First-principles data

Crystal & System & Functional & Remark & Equilibrium trap charge state with E$_F$ at E$_v$ of a-InGaZnO$_4$ [e] & q at E$_F$ = E$_{CBM}$ of amorphous InGaZnO$_4$ [e] \\
\hline
model 2 of the a-SiO$_2$/a-InGaZnO$_4$ interface with a nearby O vacancy and added S & at a depth of 6.6 Å in amorphous InGaZnO$_4$ from interface 1 & hybrid DFT (HSE06) & one site in one model; shallow levels aren't counted & 2 & 0.00 \\
V_Ga decorated with H near the a-Al$_2$O$_3$/a-InGaZnO$_4$ interface & at a depth of 2.2 Å in amorphous InGaZnO$_4$ from interface 1 & hybrid DFT (HSE06) & one site in one model; shallow levels aren't counted; the passivant doesn't stay bonded at the defect; includes a wider rearrangement of the stack; its depth differs with its charge & 4 & -2 \\
an O vacancy near the interface of amorphous HfO2 on amorphous InGaZnO4 & 6.3 Å into the amorphous InGaZnO4 from interface 1, at a site bonded to 2 Ga + 1 In & HISS & one site in one model; shallow levels aren't counted; a nearby site is lower; a lower state of another sort isn't counted; includes a wider rearrangement of the stack; a lower structure may be missing & 2 & 0.00 \\